First-principles data

HSE gives Liᵢ in B₄C (Cm, no. 8) a distance from the Li atom to its nearest neighbour, C (charge +1) of 1.96 Å.